Q: What does r2SCAN give for the recoil ejection of HfCl2 from the surface of rearranged form of bare monoclinic HfO2(001), then modified (O replaced by 2 Cl: 5.7 per nm²) (kick along the outward normal to the group HfCl2 as a whole, which has 1 Hf-O and 2 Hf-Cl bonds to the surface and whose Hf lies 1.98 Å below the highest atom, 1.06 nm² cell at 0 K)?
A: The initial length of the Hf–O bond to the surface is 2.01 Å, the ⟨d(Hf-Cl)⟩ to the surface before the kick is 2.49 Å, the mean Hf-Cl bond length within the group before the kick is 2.30 Å, the summed Bader atomic charges of the moiety before the momentum kick is 1.27 e, the QTAIM charge of the kicked Hf atom prior to the kick is 2.40 e and the mean Bader charge on the bonded Cl neighbors before the kick is -0.64 e.